DFT results

Within HISS, Zr on Si's site near the interface of orthorhombic Hf0.5Zr0.5O2(100) on amorphous SiO2 (1.1 Å into the amorphous SiO2 from interface 1, at a site bonded to 4 O) (remark: one site in one model; a metastable level in HSE06; the same calculation in HSE06 missed its lab check) is found to have a (+1/0) charge transition level above the VBM of orthorhombic Hf₀.₅Zr₀.₅O₂ of 1.29 eV.

Within HSE06, hydrogen interstitial near the interface between orthorhombic Hf₀.₅Zr₀.₅O₂(100) and amorphous Al₂O₃ (6.4 Å into the orthorhombic Hf0.5Zr0.5O2 from interface 1, bonded to 1 O at charge +1, bonded to 1 Hf + 2 Zr at charge -1) (remark: one site in one model; this method missed its lab check) is found to have a (+1/-1) charge transition level above the VBM of orthorhombic Hf₀.₅Zr₀.₅O₂ of 3.88 eV, a (+1/-1) defect level below EC of o-Hf₀.₅Zr₀.₅O₂ of 1.68 eV, a +1/-1 CTL referenced to the VBM of amorphous Al₂O₃ of 3.68 eV and an Ec − E(+1/-1), amorphous Al₂O₃ of 1.76 eV.